Computed values

When an O atom (in C6H19N3OTa; bonded to H and Ta, and to 2 La of the surface; donating an H bond to O) of the adsorbed product of the step O-Ta(NMe2)4* + H2O → O-Ta(NMe2)3(OH)* + HNMe2 (earlier: Ta(NMe2)5 binds at O-H and loses NMe2 as HNMe2) on hydroxylated (0001) slab of hexagonal La2O3 (OH coverage: 10.0 nm⁻²) (adsorbate coverage of 0.83 per nm²) is calculated with r2SCAN on r2SCAN+rVV10 geometries (remark: one of several forms of this termination; the surface is metastable, as it has a lower form; the product may have lower forms), the ground-state partial charge on O from Bader analysis is -1.33 e.
When the (Sr_Hf–Ga_Hf) defect complex in ZrHfO4 in Pc, #7 (polar o-phase, (001) planes stacked Hf/Zr/Hf/Zr, q = -3) is calculated with r²SCAN, the net Bader charge of one oxygen atom located 3.0 Å from the centre of the defect is -1.34 e, the net Bader charge of one oxygen atom located 3.4 Å from the centre of the defect is -1.32 e, the net Bader charge of one oxygen atom located 3.5 Å from the centre of the defect is -1.30 e, the net Bader charge of one oxygen atom located 3.6 Å from the centre of the defect is -1.33 e, the net Bader charge of one oxygen atom located 3.8 Å from the centre of the defect is -1.33 e and the net Bader charge of one oxygen atom located 4.0 Å from the centre of the defect is -1.32 e.
When a surface O atom (bonded to Si, and to Sb of the adsorbate; 0.3 Å below the adsorbate-free surface's top heavy atom) beside the adsorbed product of the step O-Sb(OEt)2* + H2O → O-Sb(OH)(OEt)* + EtOH (earlier: Sb(OEt)3 binds at O-H and loses OEt as EtOH) on α-cristobalite SiO2 (101) with silanol number αOH = 4.9 nm⁻² (single silanols) (adsorbate coverage of 0.61 per nm²) is calculated with r2SCAN on r2SCAN+rVV10 geometries (remark: the product may have lower forms), the ground-state partial charge on O from Bader analysis is -1.48 e.
When an O atom (bonded to H and O; donating an H bond to O) of intact adsorbed H2O2 on clean (001) face of HfO2 in the monoclinic phase (adsorbate coverage of 0.95 per nm²) is calculated with r2SCAN on r2SCAN+rVV10 geometries (remark: the surface is metastable, as it has a lower form; at best metastable, as a reacted form is lower; a bond of the surface opens), the ground-state partial charge on O from Bader analysis is -0.57 e.
When Ga on Zr's site next to La on Zr's site in monoclinic ZrO2 in P21/c (charge -2, atom: O with 3 Zr at 2.03 to 2.13 Å, 2.9 Å from the defect) is calculated with r²SCAN, the ground-state q_Bader(O) is -1.30 e and the O Bader charge variation ΔQ with respect to the perfect lattice is 0.06 e.
We ran r²SCAN on the (Si_Al–Ga_Al) defect complex in corundum (Al2O3) (charge state +1) and found that its net Bader charge of one oxygen atom located 0.8 Å from the centre of the defect is -1.62 e, its net Bader charge of one oxygen atom located 2.0 Å from the centre of the defect is -1.61 e, its net Bader charge of one aluminum atom located 2.1 Å from the centre of the defect is 2.52 e, its net Bader charge of one oxygen atom located 2.1 Å from the centre of the defect is -1.57 e, its net Bader charge of one oxygen atom located 2.2 Å from the centre of the defect is -1.67 e and its net Bader charge of one oxygen atom located 2.5 Å from the centre of the defect is -1.67 e.
We ran r2SCAN on r2SCAN+rVV10 geometries on an O atom (in HO4Ru; bonded to Ru, and to Si of the surface; O-Ru 2.05 Å, O-surface Si 1.61 Å; one of 2 alike) of reacted RuO4 (split into HO3Ru (with H from the slab, on Si) and O (on Si)) on Si(110), with one H on each top Si atom (coverage 0.80 per nm²) (remark: other products may be lower) and found that its ground-state partial charge on O from Bader analysis is -1.29 e, its final-state partial charge on O from Bader analysis, including the charge of the core hole is -0.81 e, its increase in the adsorbate's Bader electron population with the core hole (an overestimate of the charge transfer) is 0.53 and its full span of initial-state O 1s XPS shifts within the set of like atoms (highest − lowest) is 0.28 eV.
We ran r2SCAN on r2SCAN+rVV10 geometries on an O atom (in C3H7O; bonded to C, and to 3 Ta of the surface) of reacted iPrOH (split into C3H7O (on Ta) and H (on Ta)) on bare Ta(110) surface (adsorbate coverage of 0.81 per nm²) (remark: other products may be lower) and found that its ground-state partial charge on O from Bader analysis is -1.25 e, its final-state partial charge on O from Bader analysis, including the charge of the core hole is -0.80 e and its increase in the adsorbate's Bader electron population with the core hole (an overestimate of the charge transfer) is 0.43.